Computed values

GGA-PBE gives B2 CoAl [Pm-3m] (-1% biaxial strain in the (001) plane) (remark: without LO-TO splitting) an ω_max(Γ) of 335 cm⁻¹. r²SCAN gives Al2As6Ga3In [P31m] (remark: without LO-TO splitting) an ω_max(Γ) of 366 cm⁻¹. r²SCAN predicts that MgSnN2 (magnesium tin nitride) [R3m] (remark: without LO-TO splitting) has an ω_max(Γ) of 680 cm⁻¹. PET-OMat-S (machine-learned potential) gives Al2Cu5Ni [R-3m] (remark: without LO-TO splitting) an ω_max(Γ) of 299 cm⁻¹. GGA-PBEsol gives AlGaInSb3 [P3m1] (+3.6% [11-20] uniaxial strain, lateral dimensions fixed) (remark: without LO-TO splitting) an ω_max(Γ) of 302 cm⁻¹. PET-OMat-S (machine-learned potential) gives Zn6S2Se3Te [Cm] (remark: without LO-TO splitting) an ω_max(Γ) of 299 cm⁻¹. AM05 gives LaScO3 [P3m1] (remark: without LO-TO splitting) an ω_max(Γ) of 577 cm⁻¹. MACE-MPA-0 (machine-learned potential) predicts that Mg2Cd6S3Se5 [Cm] (remark: without LO-TO splitting) has an ω_max(Γ) of 330 cm⁻¹. GFN1-xTB (tight binding) predicts that ZrMoS4 [P-6m2] (remark: doubtful: it relaxed to a cell whose proportions differ from the given one's by over 8%; without LO-TO splitting) has an ω_max(Γ) of 364 cm⁻¹. PET-OMat-S (machine-learned potential) predicts that NbScSn4 [I422] (remark: without LO-TO splitting) has an ω_max(Γ) of 267 cm⁻¹. PBE+D3(BJ) predicts that ordered Mo0.25W0.75S2 [R3m] (under biaxial strain of -2.25% in the (0001) plane, other dimensions fixed) (remark: without LO-TO splitting) has an ω_max(Γ) of 454 cm⁻¹. GGA-PBE gives MgTe4Y2 [P-6m2] (biaxially strained by -1% in the (0001) plane) (remark: without LO-TO splitting) an ω_max(Γ) of 233 cm⁻¹.